Relaxed structures from a DFT study of these cases:
- an O vacancy with added 2 H near the interface of Al2O3 on Ga-terminated GaAs(001)
- an O vacancy near the interface of Al2O3 on Ga-terminated GaAs(001)

They can include metastable forms and reference structures, such as a clean host or a free molecule. Learned potentials proposed many of the starting structures, and made any amorphous part.

A periodic cell (Al56As48Ga56H4O94, charge -1, net moment 1 μB), relaxed in r2SCAN:
258
Lattice="11.3358 0 0 0 11.3358 0 -0.0466 0.1965 31.2178" pbc="T T T"
Ga 8.668 8.715 0.174
Ga 2.579 8.829 0.245
Ga 8.173 2.759 0.28
O 1.742 4.089 0.265
Ga 0.141 11.26 0.334
Ga 5.804 5.514 0.356
Ga 5.275 0.48 0.505
Ga 2.877 2.912 1.002
As 9.841 4.29 1.385
As 1.283 7.146 1.473
As 7.094 7.263 1.5
As 4.125 10.048 1.707
As 9.92 10.049 1.752
As 1.368 1.32 1.924
As 6.991 1.448 1.878
As 4.393 4.433 1.977
Ga 8.486 5.72 2.927
Ga 11.242 2.946 2.995
Ga 2.716 5.835 3.046
Ga 5.633 8.591 3.009
Ga 11.325 8.516 3.058
Ga 8.475 0.029 3.205
Ga 5.732 2.946 3.342
Ga 2.813 11.328 3.308
As 1.363 4.322 4.442
As 9.888 7.095 4.444
As 9.884 1.532 4.511
As 4.203 7.202 4.466
As 7.035 9.932 4.527
As 4.243 1.478 4.616
As 7.174 4.403 4.579
As 1.361 9.891 4.591
Ga 11.291 0.057 5.918
Ga 2.768 2.911 5.932
Ga 11.3 5.702 5.902
Ga 5.623 5.765 5.899
Ga 8.477 8.498 5.904
Ga 8.512 2.909 5.981
Ga 2.825 8.534 5.981
Ga 5.661 11.371 5.986
As 1.384 1.453 7.341
As 4.229 4.317 7.318
As 1.401 7.091 7.342
As 9.893 9.942 7.314
As 7.09 1.469 7.363
As 9.93 4.295 7.38
As 7.053 7.125 7.351
As 4.24 9.951 7.379
Ga 5.637 2.88 8.747
Ga -0.005 8.532 8.739
Ga 11.313 2.844 8.786
Ga 2.82 5.694 8.77
Ga 8.463 5.682 8.764
Ga 5.66 8.538 8.791
Ga 2.802 11.358 8.767
Ga 8.505 11.358 8.755
As 9.922 7.098 10.136
As 4.25 1.427 10.153
As 9.912 1.404 10.204
As 1.423 4.249 10.167
As 7.052 4.268 10.194
As 4.222 7.126 10.189
As 1.406 9.924 10.194
As 7.11 9.948 10.179
Ga 2.811 2.797 11.567
Ga 8.444 2.791 11.599
Ga -0.001 5.675 11.55
Ga 5.622 5.702 11.596
Ga 8.541 8.51 11.564
Ga -0.012 11.31 11.636
Ga 5.682 11.358 11.578
Ga 2.813 8.511 11.657
As 9.931 4.224 12.918
As 7.089 7.147 12.95
As 1.45 1.369 13.026
As 4.177 4.243 12.953
As 1.366 7.056 13.044
As 4.294 9.967 13.017
As 7.046 1.385 13.08
As 9.948 9.844 13.069
Ga -0.007 2.809 14.349
Ga 8.526 5.686 14.253
Ga 5.543 2.858 14.395
Ga 2.739 5.571 14.423
Ga 5.731 8.577 14.431
Ga 8.468 11.202 14.446
Ga 2.916 11.344 14.502
Ga 0.058 8.474 14.572
As 7.107 4.278 15.603
As 4.337 6.978 15.588
As 9.963 1.31 15.725
As 1.272 4.158 15.926
As 9.803 6.967 15.874
As 1.702 9.772 15.919
As 4.131 1.629 15.986
As 7.107 9.914 16.073
Ga 8.433 2.765 16.891
Ga 5.745 5.673 17.035
Ga 0.311 11.428 16.994
Ga 5.811 0.378 17.192
Ga 10.822 5.206 17.235
Ga 3.072 8.013 17.331
Ga 8.151 7.995 17.369
Ga 2.353 2.7 17.613
H 2.056 6.975 17.829
H 0.281 7.933 17.788
O 7.119 1.815 17.938
O 9.483 3.907 17.95
H 4.991 4.698 18.02
O 6.645 7.063 17.996
O 1.263 1.251 18.212
O 10.989 10.572 18.497
O 4.377 8.453 18.623
O 4.716 11.212 18.626
Al 10.923 8.85 18.828
O 9.213 8.197 18.939
O 2.778 3.921 18.999
O 11.272 5.26 19.024
O 2.1 10.071 19.457
Al 7.336 2.275 19.639
Al 5.802 7.646 19.56
Al 1.002 11.39 19.63
Al 10.085 3.935 19.658
Al 3.751 9.71 19.747
Al 5.065 0.712 20.07
O 9.044 2.36 20.096
O 6.412 3.779 20.061
Al 4.317 4.079 20.051
Al 1.374 4.835 20.097
O 4.88 6.042 20.205
O 0.309 3.206 20.321
O 1.845 6.664 20.317
O 6.774 0.732 20.358
O 7.303 6.922 20.459
O 6.111 9.309 20.508
Al 8.805 7.779 20.647
O 11.171 8.626 20.613
O 4.314 2.227 20.656
O 9.017 4.88 20.831
Al 7.214 5.21 20.823
O 10.821 11.363 20.834
Al 3.433 6.694 21.041
O 1.779 0.994 21.062
O 3.83 8.429 21.122
O 4.182 10.99 21.178
Al 9.667 1.255 21.29
O 3.044 4.685 21.28
O 8.692 9.418 21.297
Al 7.283 10.519 21.255
Al 0.51 7.114 21.397
Al 10.374 9.873 21.644
Al 0.859 2.333 21.703
O 0.284 5.314 21.677
Al 3.339 1.201 21.815
O 9.814 7.127 22.079
O 8.479 0.402 22.191
Al 4.986 9.315 22.193
Al 9.958 5.285 22.393
O 6.707 5.233 22.528
O 10.676 1.993 22.569
O 2.111 2.834 22.866
O 3.498 6.584 22.92
O 6.413 10.392 22.877
O 0.993 7.726 23.017
O 5.994 7.917 23.039
Al 2.928 4.551 23.052
O 6.62 2.168 23.27
O 8.96 3.915 23.328
Al 5.351 6.233 23.332
O 3.948 0.892 23.449
O 10.723 9.755 23.366
Al 7.177 3.844 23.531
O 4.583 4.421 23.634
O 3.668 9.439 23.566
Al 7.62 0.413 23.756
Al 10.601 7.634 23.842
Al 2.596 7.956 23.785
Al 9.795 2.522 24.008
O 10.61 5.845 24.041
Al 7.095 8.922 24.073
O 1.453 0.746 24.284
Al 5.289 1.659 24.282
Al 3.049 10.927 24.446
O 8.222 10.245 24.549
Al 0.355 10.725 24.499
Al 1.51 2.63 24.638
O 1.99 4.508 24.599
O 8.75 7.856 24.682
O 8.729 1.445 24.842
O 11.123 3.122 24.97
O 1.733 9.741 25.036
O 5.268 6.329 25.086
O 6.391 0.553 25.218
O 6.775 4.252 25.18
Al 4.966 4.498 25.418
Al 10.86 4.843 25.419
O 4.633 2.689 25.524
O 2.298 7.231 25.476
Al 9.452 9.432 25.496
O 10.99 8.2 25.583
O 6.09 9.002 25.622
O 10.578 10.823 25.843
O 3.96 11.431 25.926
Al 2.223 5.517 26.052
Al 1.303 8.505 26.242
O 9.372 5.163 26.341
Al 5.838 7.377 26.342
Al 7.771 1.191 26.428
O 2 2.341 26.392
Al 5.626 10.569 26.373
Al 8.948 7.141 26.504
Al 3.673 1.757 26.614
Al 7.584 4.611 26.727
O 3.734 4.911 26.671
O 0.602 5.28 26.767
O 7.323 6.545 26.815
O 7.906 2.82 27.049
O 8.854 8.953 27.096
O 6.672 0.185 27.612
O 4.609 7.268 27.598
Al 10.521 11.12 27.571
O 9.061 0.722 27.807
Al 0.846 2.327 27.797
O 6.039 4.563 27.817
O 2.071 9.043 27.763
O 4.804 9.877 27.842
O 0.687 0.582 28.035
O 10.66 3.191 28.001
O 9.925 6.952 28.001
Al 10.39 5.212 28.112
O 4.335 1.701 28.222
Al 4.504 5.577 28.288
Al 9 2.686 28.438
Al 3.731 8.57 28.391
O 10.996 9.725 28.513
O 8.618 4.548 28.758
Al 9.638 8.581 28.772
Al 4.812 11.338 28.787
Al 1.41 10.375 28.931
O 1.856 2.867 29.132
O 3.023 5.422 29.135
Al 7.683 11.481 29.224
Al 6.943 4.881 29.311
O 3.006 11.319 29.301
Al 3.129 1.745 29.551
O 0.097 5.369 29.59
O 8.42 9.868 29.716
Al 1.71 4.603 29.813
O 5.679 6.057 29.757
O 8.276 1.872 29.881
O 3.521 8.512 30.069
O 6.004 11.466 30.085
H 10.78 0.967 30.419
O 9.784 7.75 30.469
O 1.171 10.142 30.709
O 6.903 4.232 30.937
O 3.956 1.987 31.06
Ga 10.854 6.285 31.149

A periodic cell (Al56As48Ga56H4O94, charge -1, net moment 1 μB), relaxed in r2SCAN:
258
Lattice="11.3358 0 0 0 11.3358 0 -0.0466 0.1965 31.2178" pbc="T T T"
Ga 8.649 8.704 0.18
Ga 2.564 8.819 0.241
Ga 8.147 2.752 0.282
O 1.719 4.088 0.276
Ga 5.779 5.509 0.349
Ga 0.119 11.248 0.329
Ga 5.255 0.471 0.503
Ga 2.855 2.902 0.997
As 9.815 4.284 1.386
As 1.262 7.142 1.48
As 7.067 7.256 1.5
As 4.104 10.041 1.706
As 9.896 10.044 1.755
As 1.34 1.315 1.918
As 6.964 1.442 1.885
As 4.368 4.426 1.972
Ga 8.464 5.721 2.924
Ga 11.222 2.946 2.988
Ga 2.694 5.825 3.047
Ga 5.613 8.589 3.006
Ga 11.301 8.514 3.062
Ga 8.452 0.025 3.208
Ga 5.704 2.944 3.342
Ga 2.788 11.325 3.299
As 1.337 4.313 4.444
As 9.862 7.093 4.446
As 9.862 1.535 4.505
As 4.18 7.198 4.458
As 7.01 9.926 4.531
As 4.213 1.474 4.614
As 7.15 4.404 4.57
As 1.337 9.894 4.585
Ga 11.273 0.067 5.913
Ga 2.749 2.911 5.938
Ga 11.284 5.709 5.898
Ga 5.608 5.771 5.896
Ga 8.458 8.501 5.91
Ga 5.639 0.04 5.982
Ga 8.493 2.918 5.973
Ga 2.805 8.537 5.969
As 1.361 1.455 7.35
As 7.069 1.476 7.348
As 4.214 4.323 7.309
As 1.384 7.098 7.329
As 9.874 9.953 7.307
As 9.91 4.304 7.372
As 7.032 7.127 7.358
As 4.215 9.954 7.372
Ga 5.624 2.89 8.738
Ga 11.32 8.546 8.727
Ga 8.484 11.372 8.743
Ga 11.293 2.864 8.787
Ga 2.811 5.71 8.758
Ga 8.46 5.697 8.77
Ga 5.635 8.549 8.793
Ga 2.789 11.362 8.773
As 4.235 1.441 10.141
As 1.41 4.273 10.148
As 9.908 7.127 10.133
As 9.887 1.419 10.194
As 7.045 4.272 10.184
As 4.205 7.133 10.193
As 1.389 9.925 10.195
As 7.085 9.967 10.162
Ga 2.79 2.816 11.544
Ga 0.005 5.713 11.536
Ga 8.44 2.815 11.609
Ga 5.645 5.727 11.589
Ga 8.518 8.545 11.556
Ga -0.015 11.347 11.621
Ga 5.667 11.375 11.571
Ga 2.801 8.522 11.669
As 4.188 4.254 12.9
As 9.943 4.253 12.894
As 1.43 1.406 13.011
As 7.101 7.167 12.957
As 9.921 9.904 13.04
As 4.282 9.983 13.009
As 7.033 1.401 13.077
As 1.357 7.07 13.058
Ga 8.58 5.717 14.249
Ga -0.005 2.868 14.354
Ga 5.525 2.882 14.383
Ga 2.782 5.555 14.401
Ga 5.72 8.589 14.428
Ga -0.002 8.527 14.537
Ga 8.481 11.26 14.475
Ga 2.889 11.373 14.474
As 7.09 4.338 15.54
As 4.313 7.006 15.592
As 9.95 1.409 15.76
As 1.332 4.192 15.886
As 9.872 6.987 15.877
As 1.641 9.814 15.886
As 4.129 1.602 15.96
As 7.103 9.914 16.046
Ga 8.297 2.792 16.871
Ga 0.301 0.15 16.999
Ga 5.759 5.716 17.014
Ga 5.804 0.354 17.188
Ga 0.305 5.955 17.323
Ga 8.186 8.008 17.346
Ga 3.016 8.08 17.324
H 1.884 6.804 17.483
Ga 2.381 2.718 17.579
O 7.012 1.726 17.866
H 5.013 4.736 17.978
O 6.659 7.115 17.962
H 0.293 7.877 17.954
O 1.285 1.279 18.205
O 8.7 3.664 18.43
O 11.004 10.599 18.503
O 4.343 8.421 18.617
O 4.737 11.195 18.643
O 11.246 5.075 18.919
O 9.219 8.209 18.941
Al 10.901 8.901 18.888
O 2.808 3.895 18.983
O 2.131 10.095 19.444
Al 7.52 2.423 19.478
Al 5.8 7.635 19.55
Al 1.027 11.404 19.644
Al 10.002 3.876 19.671
Al 3.795 9.745 19.724
Al 5.179 0.747 20.051
O 6.365 3.778 20.063
Al 4.343 4.05 20.071
Al 1.343 4.767 20.12
O 4.859 6.048 20.19
O 6.884 0.754 20.309
O 9.097 2.312 20.316
O 1.814 6.635 20.256
O 0.295 3.19 20.382
O 7.291 6.897 20.435
O 6.113 9.294 20.489
O 11.186 8.628 20.637
O 4.332 2.21 20.652
Al 8.783 7.756 20.651
Al 7.213 5.183 20.811
O 9.019 4.897 20.867
O 10.857 11.316 20.885
Al 3.409 6.699 21.005
O 1.802 0.987 21.079
O 3.811 8.437 21.107
Al 7.294 10.535 21.239
O 4.257 10.993 21.155
O 3.019 4.667 21.267
O 8.685 9.398 21.284
Al 9.697 1.179 21.409
Al 0.516 7.11 21.398
Al 0.86 2.299 21.748
O 0.275 5.328 21.667
Al 10.357 9.84 21.685
Al 3.389 1.15 21.773
O 9.806 7.134 22.09
Al 4.986 9.308 22.174
O 8.505 0.315 22.266
Al 9.953 5.283 22.404
O 6.704 5.216 22.524
O 10.718 1.912 22.674
O 2.076 2.857 22.903
O 3.479 6.578 22.894
O 6.41 10.372 22.872
Al 2.898 4.551 23.047
O 0.993 7.72 23.017
O 5.984 7.902 23.028
O 6.622 2.146 23.277
O 8.971 3.895 23.35
Al 5.338 6.217 23.309
O 3.937 0.883 23.436
O 10.696 9.721 23.41
Al 7.184 3.824 23.522
O 4.56 4.414 23.615
O 3.659 9.439 23.556
Al 7.604 0.394 23.785
Al 2.598 7.951 23.778
Al 10.596 7.631 23.851
O 10.609 5.841 24.049
Al 9.795 2.509 24.056
Al 7.073 8.916 24.069
O 1.453 0.74 24.313
Al 5.274 1.654 24.271
Al 3.035 10.925 24.44
Al 0.345 10.724 24.515
O 1.976 4.524 24.615
O 8.186 10.231 24.598
Al 1.498 2.635 24.655
O 8.744 7.845 24.692
O 8.712 1.434 24.876
O 11.115 3.123 25.02
O 1.723 9.731 25.033
O 5.248 6.317 25.068
O 6.365 0.549 25.231
O 6.755 4.233 25.171
Al 4.941 4.49 25.393
Al 10.857 4.849 25.435
O 4.606 2.682 25.509
O 2.303 7.23 25.478
Al 9.442 9.42 25.503
O 10.983 8.181 25.604
O 6.058 8.987 25.616
O 10.566 10.813 25.858
O 3.942 11.421 25.928
Al 2.219 5.521 26.063
Al 1.299 8.496 26.239
Al 5.814 7.362 26.329
Al 7.748 1.188 26.444
O 1.992 2.343 26.41
O 9.36 5.155 26.355
Al 5.605 10.555 26.367
Al 8.933 7.133 26.511
Al 3.661 1.749 26.61
Al 7.561 4.602 26.713
O 3.733 4.904 26.675
O 0.595 5.29 26.788
O 7.303 6.533 26.804
O 7.894 2.819 27.069
O 8.845 8.943 27.108
O 6.644 0.179 27.626
O 4.595 7.256 27.597
Al 10.502 11.11 27.584
O 9.037 0.707 27.828
Al 0.833 2.32 27.805
O 6.04 4.555 27.831
O 2.058 9.036 27.767
O 4.792 9.866 27.844
O 0.67 0.575 28.044
O 10.65 3.184 28.02
O 9.898 6.94 28.019
Al 10.377 5.205 28.125
O 4.326 1.699 28.22
Al 4.504 5.564 28.287
Al 3.72 8.561 28.392
Al 8.988 2.687 28.456
O 10.98 9.719 28.532
O 8.625 4.539 28.798
Al 9.625 8.57 28.779
Al 4.818 11.338 28.774
Al 1.4 10.37 28.929
O 1.839 2.853 29.148
O 3.038 5.388 29.159
Al 7.674 11.472 29.229
Al 6.945 4.882 29.318
O 3.002 11.309 29.299
Al 3.121 1.734 29.546
O 0.095 5.372 29.599
O 8.401 9.855 29.729
Al 1.703 4.592 29.82
O 5.684 6.066 29.758
O 8.262 1.864 29.896
O 3.502 8.488 30.071
O 5.992 11.46 30.092
H 10.751 0.951 30.418
O 9.772 7.741 30.486
O 1.162 10.139 30.712
O 6.877 4.224 30.944
O 3.938 1.978 31.063
Ga 10.843 6.276 31.155

A periodic cell (Al56As48Ga56H4O94), relaxed in r2SCAN:
258
Lattice="11.3358 0 0 0 11.3358 0 -0.0466 0.1965 31.2178" pbc="T T T"
Ga 8.682 8.7 0.181
Ga 2.592 8.826 0.246
Ga 8.171 2.756 0.288
O 1.719 4.085 0.265
Ga 5.796 5.541 0.338
Ga 0.151 11.264 0.309
Ga 5.279 0.49 0.502
Ga 2.878 2.918 0.979
As 9.83 4.31 1.388
As 1.274 7.168 1.48
As 7.079 7.291 1.496
As 4.116 10.076 1.707
As 9.911 10.083 1.737
As 1.354 1.348 1.907
As 6.972 1.477 1.893
As 4.372 4.467 1.951
Ga 8.482 5.77 2.911
Ga 11.249 2.995 2.975
Ga 2.712 5.873 3.037
Ga 5.635 8.642 2.999
Ga 11.319 8.566 3.045
Ga 8.475 0.073 3.195
Ga 2.806 0.04 3.29
Ga 5.718 3.005 3.324
As 1.348 4.381 4.439
As 9.872 7.161 4.432
As 4.19 7.264 4.447
As 9.873 1.602 4.491
As 7.023 9.994 4.525
As 4.222 1.545 4.597
As 7.156 4.473 4.557
As 1.346 9.958 4.575
Ga 11.292 0.148 5.89
Ga 2.767 2.99 5.917
Ga 11.296 5.793 5.883
Ga 5.622 5.854 5.876
Ga 8.477 8.58 5.891
Ga 5.655 0.127 5.961
Ga 8.508 3 5.952
Ga 2.823 8.621 5.955
As 1.369 1.553 7.329
As 7.073 1.578 7.334
As 4.222 4.416 7.29
As 1.387 7.203 7.32
As 7.04 7.225 7.338
As 9.885 10.05 7.287
As 9.91 4.403 7.357
As 4.223 10.061 7.357
Ga 8.499 0.146 8.71
Ga 5.639 3.009 8.721
Ga 2.814 5.809 8.724
Ga 8.465 5.81 8.747
Ga -0.004 8.668 8.713
Ga 2.805 0.151 8.751
Ga 11.305 2.972 8.753
Ga 5.654 8.665 8.759
As 4.231 1.589 10.128
As 1.396 4.4 10.123
As 4.211 7.248 10.138
As 9.906 7.256 10.11
As 7.096 10.095 10.135
As 9.889 1.548 10.16
As 7.053 4.402 10.178
As 1.392 10.075 10.183
Ga 5.695 0.204 11.521
Ga 2.788 2.982 11.529
Ga -0.013 5.84 11.509
Ga 8.53 8.686 11.532
Ga -0.017 0.176 11.604
Ga 8.467 2.951 11.583
Ga 5.632 5.866 11.557
Ga 2.821 8.648 11.594
As 4.169 4.434 12.9
As 9.944 4.4 12.907
As 7.102 7.301 12.92
As 4.314 10.101 12.902
As 1.399 1.612 13.004
As 7.046 1.576 13.041
As 1.361 7.217 12.998
As 9.918 10.069 13.021
Ga 8.489 5.796 14.239
Ga 2.961 0.218 14.289
Ga 5.507 3.033 14.345
Ga 8.487 0.12 14.447
Ga 0.03 3.12 14.434
Ga 2.748 5.75 14.391
Ga 5.786 8.793 14.361
Ga 11.309 8.625 14.451
As 4.316 7.241 15.528
As 6.969 4.533 15.613
As 1.57 10.085 15.707
As 9.916 1.648 15.753
As 4.055 1.741 15.79
As 9.77 7.172 15.795
As 1.41 4.445 16.047
As 7.106 10.137 16.007
Ga 0.247 0.361 16.945
Ga 8.173 2.935 16.899
Ga 3.203 8.748 16.972
Ga 5.683 0.558 17.113
Ga 5.727 6.068 17.098
Ga 11.265 6.015 17.339
Ga 8.27 8.329 17.355
O 6.991 1.754 17.829
Ga 2.508 2.823 17.752
O 6.68 7.507 17.988
H 0.621 7.628 17.965
O 1.32 1.32 18.207
H 4.96 5.298 18.171
O 10.972 10.651 18.346
O 8.527 3.74 18.486
O 4.634 11.266 18.46
O 4.075 3.088 18.583
O 3.887 8.509 18.589
O 9.508 8.304 18.795
H 1.932 4.165 18.869
Al 11.284 8.99 18.91
O 10.878 5.252 18.989
Al 7.407 2.301 19.501
O 1.631 9.854 19.532
Al 0.872 0.144 19.586
Al 9.799 3.826 19.709
Al 6.169 7.652 19.732
Al 3.272 9.413 19.946
Al 5.072 0.44 20.017
Al 0.984 4.824 20.044
O 9.024 2.17 20.213
Al 4.554 3.497 20.179
O 6.382 3.67 20.223
O 6.8 0.582 20.265
O 0.13 3.161 20.302
O 1.819 6.484 20.343
O 7.679 6.855 20.321
O 5.253 6.296 20.451
Al 9.158 7.752 20.537
O 6.089 9.223 20.573
O 11.094 8.466 20.661
Al 7.173 5.218 20.844
O 10.791 11.254 20.815
O 4.439 1.877 20.918
O 1.734 0.982 20.982
O 8.958 4.732 21.008
Al 3.533 6.447 20.96
O 3.395 4.522 21.135
O 3.983 10.734 21.059
O 3.636 8.251 21.223
O 8.708 9.322 21.247
Al 7.306 10.455 21.271
Al 9.657 1.132 21.38
Al 0.529 6.997 21.518
Al 0.821 2.331 21.673
O 0.265 5.193 21.72
Al 10.343 9.814 21.711
Al 3.276 0.963 21.835
O 9.903 7.032 22.143
Al 4.942 9.18 22.181
O 8.501 0.24 22.258
Al 9.913 5.184 22.483
O 10.697 1.89 22.611
O 6.807 5.218 22.586
O 2.126 2.772 22.792
O 3.496 6.359 22.882
O 6.37 10.309 22.87
Al 3.058 4.414 22.956
O 5.971 7.832 23.027
O 1.026 7.638 23.079
O 6.659 2.05 23.296
Al 5.39 6.126 23.289
O 3.955 0.686 23.44
O 10.758 9.707 23.399
Al 7.172 3.754 23.543
O 8.972 3.819 23.453
O 4.702 4.263 23.574
O 3.655 9.293 23.599
Al 7.622 0.336 23.801
Al 2.663 7.76 23.757
Al 10.617 7.525 23.911
Al 9.823 2.422 24.068
O 10.648 5.74 24.094
Al 7.053 8.861 24.057
Al 5.281 1.536 24.244
O 1.48 0.688 24.262
O 8.21 10.137 24.545
Al 0.373 10.682 24.547
Al 3.065 10.791 24.498
Al 1.562 2.569 24.62
O 2.132 4.389 24.558
O 8.793 7.76 24.71
O 8.748 1.342 24.893
O 11.172 3.043 24.989
O 5.23 6.232 25.045
O 1.735 9.727 25.139
O 6.393 0.466 25.242
O 6.756 4.145 25.204
Al 4.952 4.386 25.377
O 4.591 2.577 25.462
Al 10.845 4.74 25.476
O 2.333 7.141 25.47
Al 9.457 9.357 25.506
O 11.022 8.136 25.617
O 6.069 8.915 25.614
O 10.555 10.77 25.859
Al 2.261 5.411 26.02
O 3.977 11.33 25.958
Al 5.805 7.281 26.308
Al 1.344 8.419 26.256
O 2.014 2.263 26.395
O 9.367 5.082 26.393
Al 5.64 10.48 26.397
Al 7.769 1.133 26.462
Al 8.927 7.074 26.525
Al 3.679 1.667 26.609
Al 7.562 4.532 26.729
O 3.769 4.811 26.678
O 0.647 5.186 26.756
O 7.298 6.462 26.787
O 7.92 2.761 27.085
O 8.846 8.887 27.108
O 4.598 7.19 27.584
Al 10.522 11.066 27.587
O 6.674 11.459 27.638
Al 0.858 2.274 27.792
O 2.09 8.956 27.798
O 9.062 0.666 27.854
O 6.07 4.488 27.869
O 4.836 9.797 27.88
O 0.695 0.526 28.038
O 10.671 3.136 28.019
O 9.901 6.888 28.025
O 4.355 1.647 28.213
Al 10.366 5.149 28.153
Al 4.534 5.5 28.284
Al 3.754 8.493 28.421
Al 9.015 2.632 28.474
O 11.002 9.669 28.523
O 8.656 4.485 28.837
Al 9.642 8.529 28.778
Al 4.837 11.284 28.791
Al 1.424 10.324 28.923
O 1.861 2.819 29.135
O 3.08 5.341 29.172
Al 7.695 11.441 29.246
Al 6.977 4.859 29.341
O 3.026 11.273 29.303
Al 3.146 1.705 29.536
O 0.117 5.351 29.591
O 5.726 6.066 29.745
O 8.425 9.826 29.729
Al 1.722 4.561 29.804
O 8.283 1.834 29.922
O 3.551 8.453 30.106
O 6.013 11.44 30.105
H 10.799 0.966 30.39
O 9.796 7.721 30.489
O 1.18 10.131 30.711
O 6.898 4.235 30.975
O 3.955 1.982 31.053
Ga 10.879 6.264 31.15
